Calculated properties

| Formula | Symmetry | Case | Method | Remark | Electron work function [eV] |
|---|---|---|---|---|---|
| V2W | P-3m1 | (10-10) surface, 11.0 Å film | r2SCAN+D3(BJ) | - | 3.9 |
| MoSeTe₃Ti | C2/m | free-standing 2D crystal, 2-layer-thick film | r2SCAN | - | 5.4 |
| Ni₂RuW | I4/mmm | (100) surface plane, 7.3 Å thick film | PBEsol | - | 4.7 |
| BaCuGa₂ | Cmcm | (001) surface plane, 7.1 Å thick film | r2SCAN+D3(BJ)-ATM | - | 3.4 |
| As₂SSc₃ | P-3m1 | (10-10) surface plane, 16.3 Å thick film | PBEsol | - | 3.8 |
| MgPd₂Sc₃ | P4/mmm | (110) surface plane, 9.5 Å thick film | PBEsol | - | 3.6 |
| Ge₂IrMo₂Ni | P-4m2 | (001) surface plane, 18.9 Å thick film | BLYP | - | 3.6 |
| BiScZr | - | (001)-oriented film, ~8 Å thick, indexed on the ordered crystal's axes, outermost Sc replaced by Lu | r2SCAN | - | 2.6 |
| InMgPt | - | (110)-oriented film, ca. 11 Å thick | HISS+SOC | doubtful | 4.1 |
| RhTi₇ | Immm | (010) surface plane, 11.2 Å thick film | LDA | - | 3.9 |
| C₅Ta₄W | I4/mmm | (110) surface plane, 8.8 Å thick film | r2SCAN | - | 3.7 |
| O₄Sr₂Ta | I4/mmm | (100) surface plane, 10.0 Å thick film | HSE06 | - | 2.7 |